Calculations on intact adsorbed CO on aminated m-HfO2(001) with 3.8 bridging NH2/nm² and 3.8 bridging OH/nm² (coverage 0.95 per nm²) with r2SCAN on r2SCAN+rVV10 geometries (remark: the surface is metastable, as it has a lower form) yield an adsorption-induced vacuum level shift ΔE_vac (relative to the surface without adsorbate) of -0.07 eV.
With r2SCAN on r2SCAN+rVV10 geometries, we obtain for the adsorbed product of the step O-H* + O-SnCl3* → (O)2SnCl2* + HCl (earlier: SnCl4 binds at O-H and loses Cl as HCl) on OH-terminated amorphous SiO2 (4.1 OH nm⁻²) (coverage 0.69 per nm²) (remark: one small patch, and a learned potential made the glass; the surface is metastable, as it has a lower form; the product may have lower forms) an adsorption-induced vacuum level shift ΔE_vac (relative to the surface without adsorbate) of 0.04 eV.
Calculations on reacted SnCl4 (split into Cl3Sn (on Si) and Cl (on Si)) on Si(100)-(2×1), with one OH and one H on each dimer, and every OH on the same side of the row (coverage 0.85 per nm²) with r2SCAN on r2SCAN+rVV10 geometries (remark: the surface is metastable, as it has a lower form; other products may be lower) yield an adsorption-induced vacuum level shift ΔE_vac (relative to the surface without adsorbate) of 0.96 eV.